Simulation summary

With r2SCAN+rVV10, we obtain for monoclinic Ag2Ba2S3 (space group No. 12) a bandgap pressure coefficient α_P of 20.3 meV/GPa, a computed band gap volume deformation potential of -1.07 eV, a computed a_V (lowest direct gap) of -1.40 eV and a hydrostatic bulk modulus of 52.8 GPa.

Calculations on orthorhombic Ag2H2P2O7 (space group No. 70) with r2SCAN meta-GGA yield a bandgap pressure coefficient α_P of -19.9 meV/GPa, a computed band gap volume deformation potential of 1.48 eV, a computed a_V (lowest direct gap) of 1.48 eV and a hydrostatic bulk modulus of 74.2 GPa.

With r2SCAN+rVV10, we obtain for monoclinic tellurium trioxide (space group No. 12) a bandgap pressure coefficient α_P of -10.6 meV/GPa, a computed band gap volume deformation potential of 0.37 eV, a computed a_V (lowest direct gap) of 2.56 eV and a hydrostatic bulk modulus of 34.5 GPa.

Calculations on monoclinic Ag2GeS3 (space group No. 14) with r2SCAN meta-GGA yield a bandgap pressure coefficient α_P of 43.2 meV/GPa, a computed band gap volume deformation potential of -1.66 eV and a hydrostatic bulk modulus of 38.6 GPa.

Calculations on monoclinic In3LaSe6 (space group No. 11) with r2SCAN+rVV10 yield a bandgap pressure coefficient α_P of 70.1 meV/GPa, a computed band gap volume deformation potential of -4.14 eV, a computed a_V (lowest direct gap) of -4.02 eV and a hydrostatic bulk modulus of 59.0 GPa.

Calculations on monoclinic Al7Tl3S12 (space group No. 4) with r2SCAN meta-GGA yield a bandgap pressure coefficient α_P of -160 meV/GPa, a computed band gap volume deformation potential of 3.99 eV, a computed a_V (lowest direct gap) of 3.42 eV and a hydrostatic bulk modulus of 24.9 GPa.

Calculations on orthorhombic InCuLa2Se5 (space group No. 36) with r2SCAN meta-GGA yield a bandgap pressure coefficient α_P of 24.6 meV/GPa, a computed band gap volume deformation potential of -1.72 eV, a computed a_V (lowest direct gap) of -1.72 eV and a hydrostatic bulk modulus of 69.9 GPa.

Calculations on rhombohedral V3GaCoSe8 (space group No. 160) with r2SCAN meta-GGA yield a bandgap pressure coefficient α_P of 2.6 meV/GPa, a computed band gap volume deformation potential of -0.16 eV, a computed a_V (lowest direct gap) of -0.12 eV, a normalized volume derivative of the magnetic moment, (V/M)(dM/dV) of 0.83 and a hydrostatic bulk modulus of 60.6 GPa.

Calculations on cubic InMgF3 (space group No. 221) with r2SCAN meta-GGA yield a bandgap pressure coefficient α_P of -26.8 meV/GPa, a computed band gap volume deformation potential of 2.10 eV, a computed a_V (lowest direct gap) of 1.48 eV and a hydrostatic bulk modulus of 78.3 GPa.

Calculations on triclinic C16H24Br2O8 (space group No. 2) with r2SCAN+rVV10 yield a bandgap pressure coefficient α_P of -134 meV/GPa, a computed band gap volume deformation potential of 1.84 eV, a computed a_V (lowest direct gap) of 1.81 eV and a hydrostatic bulk modulus of 13.8 GPa.

Calculations on orthorhombic NiPr2BaO5 (space group No. 71) with r2SCAN+U (remark: 4f levels left out; 4f moments left out) yield a bandgap pressure coefficient α_P of -35.9 meV/GPa, a computed band gap volume deformation potential of 4.58 eV, a computed a_V (lowest direct gap) of 4.51 eV, a normalized volume derivative of the magnetic moment, (V/M)(dM/dV) of 0.04 and a hydrostatic bulk modulus of 127 GPa.

Calculations on francisite-type YCu3O8Se2Cl with r2SCAN meta-GGA yield a bandgap pressure coefficient α_P of -7.3 meV/GPa, a computed band gap volume deformation potential of 0.68 eV, a computed a_V (lowest direct gap) of -1.31 eV, a normalized volume derivative of the magnetic moment, (V/M)(dM/dV) of 0.07 and a hydrostatic bulk modulus of 93.9 GPa.